DFT results

Task: estimate the DFT-r2SCAN result for the 121Sb Mössbauer spectrum of Sr<sub>2</sub>AcSbO<sub>6</sub> (P2<sub>1</sub>/c, monoclinic).
Answer: isomer shift against InSb (Sb) 7.97 mm/s, quadrupole coupling (Sb) 0.78 mm/s, field gradient Vzz (Sb) -1.78 ×10²¹ V/m² and field gradient's asymmetry (Sb) 0.90

Task: estimate the DFT-r2SCAN result for the 121Sb Mössbauer spectrum of Sr<sub>3</sub>FeSbO<sub>7</sub> (I4mm, tetragonal).
Answer: isomer shift against InSb (Sb) 8.25 mm/s, quadrupole coupling (Sb) 8.21 mm/s, field gradient Vzz (Sb) -18.7 ×10²¹ V/m² and field gradient's asymmetry (Sb) 0.00

Task: estimate the DFT-r2SCAN result for the 121Sb Mössbauer spectrum of Pd<sub>3</sub>SnSb (Cm, monoclinic).
Answer: isomer shift against InSb (Sb) 0.30 mm/s, quadrupole coupling (Sb) -4.30 mm/s, field gradient Vzz (Sb) 9.81 ×10²¹ V/m² and field gradient's asymmetry (Sb) 0.24

Task: estimate the DFT-r2SCAN result for the 121Sb Mössbauer spectrum of BiSbO<sub>3</sub> (C2/c, monoclinic).
Answer: isomer shift against InSb (Sb) -2.71 mm/s, quadrupole coupling (Sb) 17.66 mm/s, field gradient Vzz (Sb) -40.3 ×10²¹ V/m² and field gradient's asymmetry (Sb) 0.45

Task: estimate the DFT-r2SCAN result for the 121Sb Mössbauer spectrum of Sr2ZnSbO6 (P21/c).
Answer: isomer shift against InSb (Sb) 8.12 mm/s, quadrupole coupling (Sb) -0.50 mm/s, field gradient Vzz (Sb) 1.14 ×10²¹ V/m² and field gradient's asymmetry (Sb) 0.44

Task: estimate the DFT-r2SCAN result for the 121Sb Mössbauer spectrum of Ti<sub>4</sub>Ru<sub>7</sub>Sb<sub>6</sub> (Im-3m, cubic).
Answer: isomer shift against InSb (Sb) 2.63 mm/s, quadrupole coupling (Sb) 0.09 mm/s, field gradient Vzz (Sb) -0.20 ×10²¹ V/m² and field gradient's asymmetry (Sb) 0.00

Q: What does r2SCAN+rVV10 give for the 121Sb Mössbauer spectrum of Fr<sub>2</sub>RbSbBr<sub>6</sub> (Fm-3m, cubic)?
A: The isomer shift against InSb (Sb) is -10.06 mm/s and the quadrupole coupling (Sb) is 0.00 mm/s.

Q: What does DFT-r2SCAN give for the 121Sb Mössbauer spectrum of Pd<sub>6</sub>ZnSb<sub>2</sub> (P-62m, hexagonal)?
A: The isomer shift against InSb (Sb) is 1.21 mm/s, the quadrupole coupling (Sb) is -6.49 mm/s, the field gradient Vzz (Sb) is 14.8 ×10²¹ V/m² and the field gradient's asymmetry (Sb) is 0.00.

Q: What does DFT-r2SCAN give for the 121Sb Mössbauer spectrum of Pd<sub>7</sub>InSb<sub>2</sub>P<sub>2</sub> (I4/mmm, tetragonal)?
A: The isomer shift against InSb (Sb) is -1.75 mm/s, the quadrupole coupling (Sb) is 3.80 mm/s, the field gradient Vzz (Sb) is -8.66 ×10²¹ V/m² and the field gradient's asymmetry (Sb) is 0.00.

Task: estimate the DFT-r2SCAN result for the 121Sb Mössbauer spectrum of Na3SbO3 (I-43m).
Answer: isomer shift against InSb (Sb) -0.33 mm/s, quadrupole coupling (Sb) 12.37 mm/s, field gradient Vzz (Sb) -28.2 ×10²¹ V/m² and field gradient's asymmetry (Sb) 0.00

Task: estimate the DFT-r2SCAN result for the 121Sb Mössbauer spectrum of Sr<sub>2</sub>Zr<sub>2</sub>Sb<sub>2</sub>OF<sub>2</sub> (I4/mmm, tetragonal).
Answer: isomer shift against InSb (Sb) 1.28 mm/s, quadrupole coupling (Sb) 2.40 mm/s, field gradient Vzz (Sb) -5.48 ×10²¹ V/m² and field gradient's asymmetry (Sb) 0.24

Task: estimate the r2SCAN+rVV10 result for the 121Sb Mössbauer spectrum of Rb<sub>4</sub>Ag<sub>2</sub>BiSb (Amm2, orthorhombic).
Answer: isomer shift against InSb (Sb) 1.02 mm/s, quadrupole coupling (Sb) 4.21 mm/s, field gradient Vzz (Sb) -9.60 ×10²¹ V/m² and field gradient's asymmetry (Sb) 0.81

Q: What does r2SCAN+rVV10 give for the 121Sb Mössbauer spectrum of Y<sub>4</sub>SbPSe<sub>2</sub> (P2/m, monoclinic)?
A: The isomer shift against InSb (Sb) is 1.67 mm/s, the quadrupole coupling (Sb) is -0.58 mm/s, the field gradient Vzz (Sb) is 1.32 ×10²¹ V/m² and the field gradient's asymmetry (Sb) is 0.03.

Q: What does DFT-r2SCAN give for the 121Sb Mössbauer spectrum of Sr<sub>2</sub>YbSbO<sub>6</sub> (P2<sub>1</sub>/c, monoclinic)?
A: The isomer shift against InSb (Sb) is 8.39 mm/s, the quadrupole coupling (Sb) is 0.33 mm/s, the field gradient Vzz (Sb) is 0.76 ×10²¹ V/m² and the field gradient's asymmetry (Sb) is 0.98.

Q: What does DFT-r2SCAN give for the 121Sb Mössbauer spectrum of Rh<sub>2</sub>NiSb (I4/mmm, tetragonal)?
A: The isomer shift against InSb (Sb) is 3.30 mm/s, the quadrupole coupling (Sb) is 2.57 mm/s, the field gradient Vzz (Sb) is -5.86 ×10²¹ V/m² and the field gradient's asymmetry (Sb) is 0.38.

Task: estimate the r2SCAN+rVV10 result for the 121Sb Mössbauer spectrum of Ba<sub>2</sub>MnSbSe<sub>5</sub> (Cmc2<sub>1</sub>, orthorhombic).
Answer: isomer shift against InSb (Sb) -6.79 mm/s, quadrupole coupling (Sb) 6.15 mm/s, field gradient Vzz (Sb) -14.0 ×10²¹ V/m² and field gradient's asymmetry (Sb) 0.14

Task: estimate the DFT-r2SCAN result for the 121Sb Mössbauer spectrum of Ti<sub>3</sub>Ni<sub>12</sub>Sb (P4/mmm, tetragonal).
Answer: isomer shift against InSb (Sb) 3.08 mm/s, quadrupole coupling (Sb) -1.84 mm/s, field gradient Vzz (Sb) 4.19 ×10²¹ V/m² and field gradient's asymmetry (Sb) 0.00

Task: estimate the r2SCAN+rVV10 result for the 121Sb Mössbauer spectrum of SnSb<sub>2</sub>Te<sub>4</sub> (Cmcm, orthorhombic).
Answer: isomer shift against InSb (Sb) -6.06 mm/s, quadrupole coupling (Sb) -1.08 mm/s, field gradient Vzz (Sb) 2.45 ×10²¹ V/m² and field gradient's asymmetry (Sb) 0.66

Q: What does DFT-r2SCAN give for the 121Sb Mössbauer spectrum of AgSbF<sub>6</sub> (P-31c, trigonal)?
A: The isomer shift against InSb (Sb) is 9.68 mm/s, the quadrupole coupling (Sb) is 0.44 mm/s, the field gradient Vzz (Sb) is -1.01 ×10²¹ V/m² and the field gradient's asymmetry (Sb) is 0.00.

Task: estimate the DFT-r2SCAN result for the 121Sb Mössbauer spectrum of Sc<sub>2</sub>CSb (R-3m, rhombohedral).
Answer: isomer shift against InSb (Sb) -0.61 mm/s, quadrupole coupling (Sb) 15.04 mm/s, field gradient Vzz (Sb) -34.3 ×10²¹ V/m² and field gradient's asymmetry (Sb) 0.00

Task: estimate the DFT-r2SCAN result for the 121Sb Mössbauer spectrum of MnFeCoSb (F-43m, cubic).
Answer: isomer shift against InSb (Sb) 4.03 mm/s and quadrupole coupling (Sb) 0.00 mm/s

Task: estimate the DFT-r2SCAN result for the 121Sb Mössbauer spectrum of GaSbO<sub>4</sub> (P2<sub>1</sub>/c, monoclinic).
Answer: isomer shift against InSb (Sb) 8.32 mm/s, quadrupole coupling (Sb) 5.43 mm/s, field gradient Vzz (Sb) -12.4 ×10²¹ V/m² and field gradient's asymmetry (Sb) 0.15

Q: What does DFT-r2SCAN give for the 121Sb Mössbauer spectrum of Sr2Pd6InSb (C2/m)?
A: The isomer shift against InSb (Sb) is 1.95 mm/s, the quadrupole coupling (Sb) is 4.02 mm/s, the field gradient Vzz (Sb) is -9.16 ×10²¹ V/m² and the field gradient's asymmetry (Sb) is 0.64.

Task: estimate the DFT-r2SCAN result for the 121Sb Mössbauer spectrum of V<sub>4</sub>SiSb<sub>2</sub> (I4/mcm, tetragonal).
Answer: isomer shift against InSb (Sb) 1.34 mm/s, quadrupole coupling (Sb) 3.72 mm/s, field gradient Vzz (Sb) -8.49 ×10²¹ V/m² and field gradient's asymmetry (Sb) 0.33

Q: What does r2SCAN+rVV10 give for the 121Sb Mössbauer spectrum of K2MnSb2Se6 (C2/m)?
A: The isomer shift against InSb (Sb) is -6.09 mm/s, the quadrupole coupling (Sb) is -0.34 mm/s, the field gradient Vzz (Sb) is 0.78 ×10²¹ V/m² and the field gradient's asymmetry (Sb) is 0.32.

Q: What does DFT-r2SCAN give for the 121Sb Mössbauer spectrum of Fr<sub>2</sub>Tl<sub>3</sub>Sb (C2/c, monoclinic)?
A: The isomer shift against InSb (Sb) is -0.88 mm/s, the quadrupole coupling (Sb) is 7.19 mm/s, the field gradient Vzz (Sb) is -16.4 ×10²¹ V/m² and the field gradient's asymmetry (Sb) is 0.77.

Task: estimate the DFT-r2SCAN result for the 121Sb Mössbauer spectrum of ErMo2SbO9 (C2/c).
Answer: isomer shift against InSb (Sb) -3.78 mm/s, quadrupole coupling (Sb) 17.45 mm/s, field gradient Vzz (Sb) -39.8 ×10²¹ V/m² and field gradient's asymmetry (Sb) 0.06

Task: estimate the DFT-r2SCAN result for the 121Sb Mössbauer spectrum of Ca2Rh5B2Sb (P4/mbm).
Answer: isomer shift against InSb (Sb) 2.34 mm/s, quadrupole coupling (Sb) -10.13 mm/s, field gradient Vzz (Sb) 23.1 ×10²¹ V/m² and field gradient's asymmetry (Sb) 0.00

Task: estimate the r2SCAN+rVV10 result for the 121Sb Mössbauer spectrum of La3SbS2 (Immm).
Answer: isomer shift against InSb (Sb) 1.09 mm/s, quadrupole coupling (Sb) -0.57 mm/s, field gradient Vzz (Sb) 1.31 ×10²¹ V/m² and field gradient's asymmetry (Sb) 0.28

Q: What does DFT-r2SCAN give for the 121Sb Mössbauer spectrum of BaZnSbF (P4/nmm, tetragonal)?
A: The isomer shift against InSb (Sb) is 0.94 mm/s, the quadrupole coupling (Sb) is 1.63 mm/s, the field gradient Vzz (Sb) is -3.71 ×10²¹ V/m² and the field gradient's asymmetry (Sb) is 0.00.

Q: What does r2SCAN+rVV10 give for the 121Sb Mössbauer spectrum of K<sub>3</sub>YSb<sub>2</sub>Te<sub>6</sub> (C2/m, monoclinic)?
A: The isomer shift against InSb (Sb) is -7.24 mm/s, the quadrupole coupling (Sb) is 0.47 mm/s, the field gradient Vzz (Sb) is -1.08 ×10²¹ V/m² and the field gradient's asymmetry (Sb) is 0.02.

Task: estimate the DFT-r2SCAN result for the 121Sb Mössbauer spectrum of ScPd6Sb2 (C2/m).
Answer: isomer shift against InSb (Sb) 1.63 mm/s, quadrupole coupling (Sb) 2.52 mm/s, field gradient Vzz (Sb) 5.76 ×10²¹ V/m² and field gradient's asymmetry (Sb) 1